Relaxed structures from a DFT study of In on Hf's site near the interface of amorphous HfO2 on amorphous In3GaZn2O8

They can include metastable forms and reference structures, such as a clean host or a free molecule. Learned potentials proposed many of the starting structures, and made any amorphous part.

A periodic cell (Ga20Hf79In61O320Zn40, charge -1), relaxed in HSE06:
520
Lattice="11 11 0 -11 11 0 0 0 26.6804" pbc="T T T"
O 4.317 5.771 0.313
In 1.721 9.229 0.27
In -9.264 9.29 0.276
O 4.326 16.766 0.346
O -5.693 10.849 0.473
O 5.015 11.033 0.538
Zn -4.945 12.638 0.643
O -7.511 8.301 0.724
O 3.478 8.279 0.717
Ga 0.826 15.093 0.75
Ga 0.814 4.093 0.772
O -0.52 5.4 0.909
O -0.488 16.421 0.923
In -1.336 1.812 0.96
In -1.36 12.846 0.973
O 0.38 7.797 1.121
Zn 5.062 12.888 1.107
O 0.396 18.829 1.13
O -3.976 5.295 1.439
Zn 6.882 7.365 1.406
O -4 16.276 1.435
Zn -4.094 7.382 1.455
O -3.53 9.692 1.519
O 7.426 9.675 1.463
O -2.15 7.346 1.578
O -2.159 18.358 1.556
In -1.374 9.397 1.777
In -1.378 20.404 1.795
O 0.577 2.598 1.918
O 0.711 10.217 1.895
In 1.906 11.948 1.919
In -9.021 12.006 1.911
O 0.604 13.596 1.901
O 0.714 21.268 1.919
O 1.906 5.085 1.99
In -6.15 9.53 2.005
In 4.855 9.516 1.959
Zn -5.372 14.953 2.027
O 1.927 16.079 1.976
In 3.647 6.518 2.104
In 3.651 17.539 2.11
Zn 7.214 11.416 2.292
In -2.11 5.266 2.359
Ga 0.716 6.482 2.41
O 3.553 13.164 2.433
Zn 5.922 15.127 2.446
In -2.142 16.284 2.352
Ga 0.719 17.482 2.402
O -1.717 11.419 2.481
O 9.226 11.411 2.488
O -7.463 13.226 2.516
O -4.524 13.187 2.494
O 6.426 13.28 2.528
O 5.373 7.625 2.745
Zn -3.715 11.278 2.655
O -1.84 3.211 2.791
O -5.622 7.625 2.774
O -1.81 14.235 2.767
O -7.861 10.435 2.906
O 3.114 10.421 2.921
Zn 2.999 3.845 3.337
O 2.11 7.382 3.258
Zn 3.01 14.829 3.266
O 2.109 18.386 3.259
O 4.625 5.012 3.352
O 4.595 16.04 3.45
O 5.766 10.704 3.549
O -0.52 5.987 3.663
In 1.527 9.27 3.695
O -5.28 10.644 3.672
O -0.517 16.98 3.651
In 1.545 20.295 3.68
Zn 4.213 11.854 3.839
Zn -6.747 11.95 3.798
O -0.752 9.11 3.886
Zn -3.278 13.549 3.924
O -0.753 20.106 3.885
In -0.009 3.358 4.011
Zn 7.756 13.435 3.977
In -0.003 14.38 4.003
O -3.119 5.626 4.247
O 0.624 1.311 4.346
O 0.653 12.309 4.32
O -3.086 16.636 4.264
In -1.056 11.134 4.526
In 9.929 11.122 4.526
In 5.775 6.504 4.598
In -5.249 6.563 4.666
In -1.779 7.398 4.669
In -1.779 18.4 4.669
O 1.812 4.016 4.81
O 1.846 14.994 4.765
O -3.739 8.077 4.906
O 7.252 8.078 4.862
O -3.017 11.664 4.887
O 7.992 11.671 4.95
In 6.611 9.916 5.317
In -4.405 9.889 5.418
O -7.544 12.273 5.506
O 3.459 12.315 5.502
O -1.209 3.695 5.654
O 3.825 6.884 5.661
O -9.168 9.292 5.739
O 1.833 9.284 5.743
O -3.933 14.098 5.672
O 7.058 14.092 5.691
O -1.199 14.682 5.652
O 3.81 17.899 5.681
Ga -2.919 4.655 5.86
Ga -2.909 15.66 5.867
In 2.591 16.254 6.229
In 2.587 5.272 6.253
O 4.719 9.701 6.319
In -9.485 12.127 6.257
In 1.516 12.131 6.256
O -4.699 16.497 6.345
O -4.701 5.505 6.361
O -6.27 9.673 6.426
Ga 3.343 8.448 6.499
Ga -7.68 8.454 6.527
O -0.361 11.02 6.53
O 10.632 11.012 6.538
O -1.112 7.911 6.554
O -1.113 18.907 6.556
Ga -6.766 11.395 6.922
Ga 4.24 11.396 6.906
In -3.377 12.431 6.904
Zn -5.5 14.589 6.879
Zn 5.498 14.588 6.881
Zn 0.307 9.156 6.974
In 7.608 12.412 6.951
Zn 0.301 20.159 6.973
O 7.409 10.349 7.204
O -3.526 10.374 7.228
O -5.434 12.558 7.389
O 5.549 12.562 7.402
O 3.824 4.247 7.506
O -2.21 5.303 7.469
O 1.003 5.503 7.512
O 3.821 15.245 7.5
O -2.202 16.295 7.473
O 1.008 16.494 7.49
In -0.441 3.961 7.67
In -0.436 14.956 7.672
O 0.831 2.239 7.929
Ga -1.864 7.036 7.943
O -8.285 11.285 7.932
O 2.719 11.281 7.908
O 0.835 13.238 7.925
Ga -1.864 18.031 7.944
O -1.941 2.294 8.073
O -1.941 13.29 8.063
Zn -4.634 6.044 8.178
O 2.811 8.095 8.237
Zn -4.649 17.046 8.161
O 2.787 19.092 8.255
In -0.719 11.557 8.568
In 10.293 11.565 8.569
O 7.523 7.542 8.738
O -3.476 7.557 8.739
O -4.673 15.069 8.81
O 6.324 15.072 8.816
O 0.467 9.748 8.863
O 0.462 20.748 8.868
Zn 1.464 6.714 8.993
Zn 1.459 17.704 8.983
In 7.017 9.65 9.089
In -3.972 9.665 9.107
O -0.609 7.008 9.295
O -0.604 18.002 9.292
Zn -5.574 12.319 9.407
Zn 5.409 12.308 9.413
Zn -8.873 12.911 9.358
Zn 2.122 12.915 9.359
In 4.301 4.452 9.55
In -8.402 9.77 9.531
In 2.613 9.773 9.514
In 4.299 15.455 9.544
O -5.981 10.389 9.584
O 4.996 10.376 9.578
In -2.991 3.34 9.75
O -1.967 10.028 9.75
O 9.022 10.026 9.736
O 7.276 12.235 9.732
In -2.988 14.337 9.748
O -0.981 4.218 9.794
O -5.738 6.408 9.833
O 5.26 6.407 9.826
O -3.714 12.24 9.75
O -0.977 15.214 9.791
O -7.018 13.441 9.891
O 3.977 13.445 9.889
O 2.653 16.639 10.247
O 2.656 5.639 10.253
Ga -0.506 8.784 10.26
Ga -0.513 19.785 10.258
O -0.589 1.182 10.522
O -0.581 12.187 10.516
O 1.317 8.014 10.705
O -8.695 11.43 10.75
O 2.311 11.428 10.736
O 1.309 19.018 10.712
Ga -1.215 5.887 10.78
Ga -1.214 16.885 10.776
In -4.006 7.042 10.99
In 6.994 7.038 10.981
In 3.769 7.165 11.133
In 3.766 18.163 11.137
O 1.64 2.948 11.185
O -3.005 5.253 11.168
O -4.361 9.059 11.171
O 6.629 9.055 11.156
O 1.642 13.946 11.182
O -3.004 16.25 11.163
O -1.851 7.645 11.331
In -2.475 11.571 11.266
In 8.511 11.564 11.253
O -1.852 18.644 11.325
O -7.434 9.131 11.527
O 3.558 9.129 11.543
Ga -5.845 10.118 11.544
Ga 5.149 10.114 11.543
In -0.4 3.013 11.58
In -0.395 14.014 11.583
O -2.497 2.69 11.769
Zn -10.256 11.37 11.849
Zn 0.753 11.366 11.84
O -2.488 13.694 11.774
In -7.446 12.904 11.923
In 3.555 12.905 11.921
O 4.037 4.052 12.112
In 2.023 4.766 12.107
O -0.203 9.669 12.081
O 4.039 15.052 12.111
In 2.027 15.765 12.102
O -0.215 20.674 12.082
O -0.135 5.216 12.165
O -5.584 11.873 12.232
O 5.414 11.87 12.224
O -0.134 16.216 12.16
O -5.601 6.737 12.549
O 5.399 6.737 12.544
In 1.319 8.308 12.779
In 1.309 19.309 12.778
Zn -2.962 4.196 12.908
Zn -2.964 15.198 12.906
O -2.934 10.688 13.041
O 8.051 10.685 13.03
In -1.884 8.782 13.084
In -1.891 19.781 13.08
O -0.179 1.505 13.159
O 2.591 6.579 13.165
O -0.177 12.495 13.152
O 2.591 17.579 13.153
Ga 4.964 5.086 13.274
Ga 4.968 16.084 13.275
O -8.383 12.004 13.567
O 2.615 11.993 13.558
O -5.8 9.846 13.668
O 5.202 9.846 13.67
O -4.616 15.093 13.806
O 6.386 15.088 13.81
O -0.305 7.479 13.854
O 1.226 14.914 13.939
O -0.31 18.477 13.851
O 1.227 3.923 13.952
Zn -5.134 8.04 13.985
Zn 5.866 8.038 13.983
O -3.274 7.739 14.107
O 7.725 7.731 14.102
Hf -4.645 11.411 14.216
Hf 6.356 11.411 14.215
Zn -7.628 10.364 14.331
Zn 3.372 10.359 14.331
O -1.807 4.585 14.416
Hf -0.033 5.57 14.37
O -1.808 15.583 14.413
Hf -0.034 16.566 14.361
O -8.763 8.767 14.624
O 2.232 8.761 14.642
Hf 1.189 2.023 14.687
Zn -1.215 11.723 14.697
Zn 9.79 11.727 14.708
Hf 1.19 13.018 14.681
O 4.311 5.301 15.008
O 4.314 16.299 15.008
O -5.786 12.926 15.103
O 5.212 12.924 15.104
Hf 3.127 6.997 15.345
Hf 3.123 18.001 15.333
O -10.505 10.947 15.393
O 0.489 10.943 15.391
O -2.931 11.469 15.395
O 8.072 11.464 15.393
Zn -2.713 6.722 15.583
Zn -2.709 17.721 15.582
O -0.556 2.438 15.668
O -6.112 7.972 15.679
O 4.889 7.975 15.676
O -0.554 13.436 15.653
O 1.481 5.911 15.817
Hf -5.181 14.904 15.781
Hf 5.815 14.902 15.783
O 1.485 16.895 15.795
O -0.995 5.953 16.247
O -5.142 10.758 16.177
O 5.861 10.762 16.181
O -8.537 13.375 16.228
O 2.463 13.365 16.225
O -0.989 16.951 16.239
O -7.878 10.712 16.289
O 3.12 10.711 16.286
Hf -1.743 3.867 16.439
O -4.054 5.457 16.391
O -3.517 13.823 16.393
O 7.481 13.818 16.399
Hf -1.735 14.861 16.434
O -4.06 16.464 16.39
Hf -9.626 9.739 16.69
Hf 1.371 9.737 16.683
Hf -6.661 12.21 16.847
Hf 4.34 12.205 16.851
O -3.357 7.944 17.073
O 7.646 7.95 17.065
Hf -5.189 8.937 17.204
Hf 5.814 8.937 17.203
O 2.447 18.827 17.215
O 2.474 7.833 17.254
Hf -3.212 11.936 17.321
Hf 7.788 11.931 17.324
O -6.347 14.404 17.345
O 4.639 14.399 17.343
O -0.209 8.296 17.386
O -0.209 19.297 17.383
O 0.144 4.125 17.592
Hf 0.643 6.421 17.643
O 0.157 15.123 17.583
Hf 0.658 17.423 17.621
O -1.532 10.699 17.674
O 9.474 10.705 17.675
Hf 2.025 3.328 17.905
Hf 2.044 14.326 17.901
O -1.751 2.097 18.248
O -2.355 4.673 18.215
O -1.735 13.105 18.215
O -2.349 15.678 18.206
O -5.056 12.278 18.31
O 5.945 12.279 18.323
Hf -1.954 19.827 18.348
Hf -3.912 6.03 18.356
O -5.679 7.403 18.446
O 5.313 7.403 18.439
Hf -1.959 8.822 18.356
Hf -3.912 17.03 18.354
O -6.495 9.904 18.529
O 4.499 9.908 18.524
O -3.778 10.036 18.527
O 7.222 10.037 18.522
O -9.708 10.691 18.477
O 1.292 10.684 18.473
O 2.185 5.196 18.708
O -7.638 12.893 18.671
O 3.369 12.886 18.68
O 2.193 16.197 18.698
O 0.902 2.159 19.124
O 0.914 13.154 19.115
Hf -0.503 0.587 19.234
Hf -0.503 11.587 19.218
O -5.012 15.816 19.326
O 5.984 15.808 19.316
Hf -0.937 3.696 19.436
Hf 3.629 8.167 19.409
Hf -5.758 13.998 19.446
Hf -0.922 14.705 19.419
O -0.307 5.894 19.504
O -2.647 7.2 19.509
Hf -7.333 8.172 19.458
Hf 5.242 14 19.455
O -0.286 16.91 19.492
O -2.644 18.208 19.494
O 1.517 7.745 19.76
O 1.556 18.752 19.764
O -0.977 9.505 20.003
Hf -5.099 10.706 20.039
Hf 5.897 10.71 20.034
O -0.966 20.507 19.999
Hf -8.486 11.704 20.107
Hf 2.495 11.698 20.103
O 6.826 13.443 20.517
O -4.139 13.464 20.466
Hf 1.539 5.801 20.637
Hf 1.552 16.804 20.628
O -1.155 1.963 20.709
O -2.283 4.508 20.73
O 3.633 6.577 20.657
O 4.512 12.041 20.732
O -6.46 12.073 20.703
O -1.159 12.968 20.667
O -2.257 15.543 20.71
O 3.652 17.543 20.656
O 2.714 9.738 20.757
O -8.265 9.751 20.752
O -5.924 9.036 20.915
O 5.065 9.043 20.906
O 0.49 4.017 21.034
O -10.348 11.215 21.007
O 0.629 11.208 21.003
O 0.494 15.014 21.03
Hf -1.672 17.382 21.131
Hf -1.694 6.346 21.153
Hf 0.707 9.09 21.203
O -6.671 14.704 21.161
O 4.303 14.688 21.154
Hf 0.734 20.102 21.193
O -3.675 10.646 21.396
O 7.325 10.65 21.382
O 2.293 12.937 21.73
O -8.682 12.97 21.715
O 0.116 6.984 21.881
Hf -3.5 14.529 21.944
O 0.131 18.014 21.87
Hf 7.495 14.49 22.005
Hf 0.337 2.172 22.085
O -2.953 7.612 22.106
Hf 0.297 13.166 22.08
O -2.935 18.646 22.084
Hf 4.412 5.507 22.23
Hf 4.399 16.497 22.249
O -4.586 5.201 22.384
O -4.562 16.253 22.362
O 2.27 5.635 22.532
O 2.262 16.658 22.533
Hf 3.902 9.149 22.608
Hf -7.082 9.172 22.653
Hf -2.78 9.524 22.672
Hf 8.237 9.553 22.664
Hf -6.833 13.162 22.685
Hf 4.151 13.156 22.662
O 1.97 8.559 22.828
O -0.759 9.391 22.808
O 1.981 19.579 22.82
O -0.75 20.431 22.796
O -2.154 5.364 23.08
O 4.212 11.042 23.129
O -6.84 11.084 23.065
O -2.109 16.413 23.06
O -4.762 13.383 23.201
O -2.028 13.65 23.171
O -2.103 2.622 23.288
O -6.144 7.357 23.253
O 4.809 7.389 23.268
O 6.196 13.361 23.264
O 4.026 15.044 23.638
O 0.628 0.706 23.727
O 0.595 11.693 23.729
O -6.884 15.091 23.656
O 0.431 3.276 23.816
Hf -3.767 6.598 23.798
Hf 1.359 6.858 23.829
O 0.456 14.27 23.818
Hf -3.714 17.615 23.78
Hf 1.374 17.892 23.83
O -2.326 10.935 24.209
O -3.727 8.67 24.263
O 7.313 8.661 24.258
O 8.635 10.931 24.252
Hf -3.394 12.691 24.543
Hf -1.251 15.24 24.511
Hf -1.283 4.223 24.556
O 3.208 12.826 24.571
O -7.752 12.981 24.61
Hf -0.474 10.252 24.702
Hf 7.539 12.71 24.687
Hf -0.46 21.274 24.691
O -7.21 9.148 24.813
O -0.077 5.929 24.907
O 3.749 9.204 24.851
O -4.787 11.247 24.882
O -0.052 16.939 24.904
O -5.26 5.777 25
O 5.793 5.841 24.998
O 2.822 6.287 25.033
O 6.143 11.195 24.956
O 2.827 17.302 25.039
O 0.61 19.53 25.249
Hf 1.197 1.935 25.269
O 0.592 8.51 25.252
Hf 4.129 11.12 25.272
In -6.861 11.159 25.304
Hf 1.168 12.918 25.264
O -2.977 14.534 25.346
O -2.962 3.515 25.489
O -2.602 6.259 25.476
O -2.569 17.259 25.482
Hf 3.875 4.28 25.629
Hf -6.506 7.407 25.601
Hf 4.492 7.382 25.587
Hf 3.861 15.345 25.61
Hf -3.799 9.893 26.108
Hf 7.315 9.896 26.077
O -0.138 0.588 26.191
O -0.404 3.13 26.204
O -1.727 9.173 26.218
O -0.184 11.605 26.198
O -0.425 14.158 26.201
O -1.684 20.166 26.216
O 2.145 3.564 26.299
Zn -4.232 4.702 26.309
O 2.161 14.525 26.284
Zn -4.106 15.8 26.26
Hf -1.001 7.123 26.361
O 5.274 14.184 26.402
Hf -0.955 18.132 26.366
O 6.048 8.312 26.545
O -8.627 11.328 26.534
O 2.357 11.291 26.493
O -4.899 8.225 26.556
O 7.963 11.97 26.637
O -3.1 12.113 26.604
O -5.672 14.294 26.648
